{"formula": "amorphous InGaZnO4 (a-InGaZnO4)", "case": "Zn atom (bonded to 4 O; 1.74 Å from the defect) at an O vacancy (charge 0; the missing O was bonded to 2 In and 1 Zn; nearest metals Zn at 1.7 Å, In at 1.8 Å, In at 2.2 Å, Zn at 2.7 Å and Zn at 3.1 Å)", "xc": "r2SCAN meta-GGA", "remark": "not checked against measurements; a learned potential made the glass; with the core hole its sign may differ", "initial-state Zn 1s core-level binding energy shift relative to the Zn average in the defect-free film [eV]": 0.42, "initial-state chemical shift of the Zn 1s XPS binding energy from the same atom's defect-free value [eV]": 0.66}